At the GGA-PBE level, SiGe3 (space group P-4m2) ((001) in-plane biaxial strain of -3%) shows a calculated band gap of 0.2 eV.

At the GGA-PBEsol level, ScN (space group P63mc) (on the lattice of GaN) shows a calculated band gap of 2.7 eV. Experiment gives unstrained ScN (Fm-3m) a band gap of 0.9 eV.

At the PET-MAD-S 1.6 (machine-learned potential) level, InGaNAs (space group R3m) ((0001) in-plane biaxial strain of -1.2%) shows an energy relative to the unstrained cell of 1.595 meV/atom and a mean in-plane stress, positive in tension of -1.080 GPa.

At the optB88-vdW level, an atomically thin sheet of InOCl (biaxial in-plane strain ε = +2.4%) shows an ionization energy of 8.0 eV.

At the GGA-PBE level, Ba2LaTaO6 (space group R-3) (biaxially strained by +4.5% in the (0001) plane, cell otherwise fixed) shows a calculated band gap of 3.3 eV.

According to PET-OMat-S (machine-learned potential), MgFe2O4 (space group I4_1/amd) (uniaxial strain ∥ [100]: -1.6%) (remark: doubtful) has an energy relative to the unstrained cell of 1.656 meV/atom and a uniaxial stress, positive in tension of -2.906 GPa.

According to GGA-PBE, Pt (space group Fm-3m) has a density of 20.81 g/cm³, a mean distance to the nearest neighbour of 2.803 Å, a lattice constant a of 3.964 Å and a shortest distance from Pt to another atom of 2.803 Å. When Pt (Fm-3m) is measured, the density is 21.4 g/cm³ (cubic) and a = 3.924 Å (fcc, 298 K).

At the Tersoff (force field) level, SiGe (space group P3m1) ((11-20) in-plane biaxial strain of +3%) shows a volume of 22 Å³/atom.

At the mBJ level, Cd2SSe (space group R3m) ((0001) in-plane biaxial strain of +2%) shows a calculated smallest direct gap of 2.130 eV.

According to GGA-PBEsol, Nb2TiVO8 (space group Cm) (uniaxial strain ∥ [010]: -1.5%) has a largest spin moment on one atom of 1.653 μB, an energy relative to the unstrained cell of 1.755 meV/atom and a uniaxial stress, positive in tension of -3.450 GPa.

At the r²SCAN level, ZrPtNi2Si4 (space group Pm) (at p = 16 GPa) shows a density of states within about 0.2 eV of the Fermi level of 0.248 states/eV per atom.

According to GGA-PBE, Mn2CoAgSb2 (space group R3m) (using the Mn2CoCuSb2 cell parameters) has a density of states within about 0.2 eV of the Fermi level of 0.257 states/eV per atom, a spin polarisation near the Fermi level of 98.24 % and a largest spin moment on one atom of 3.623 μB.